tetragonal ZnZrSc₂C in P4/mmm by HSE03 → volume 18 Å³ per atom
Cd2Ge2P3As in C2 by DFT (PBEsol) → volume 23 Å³ per atom
cubic SrGeF₆ in Fm3̄m, -1.2% biaxial strain in the (111) plane by HSE06 hybrid DFT → volume 19 Å³ per atom
tetragonal Al₃Ga₄Ba₄Si in I4̄2m by DFT (PBEsol) → volume 27 Å³ per atom
monoclinic VAsP in C2/m by WC → volume 15 Å³ per atom
orthorhombic Sn₂TiHf₃ in Fmm2 by DFT (PBEsol) → volume 21 Å³ per atom
rhombohedral ZnMg₄Se₅ in R3m by r²SCAN+D4 → volume 25 Å³ per atom
orthorhombic Ti₃C₂N in Immm by GFN1-xTB (tight binding) → volume 10 Å³ per atom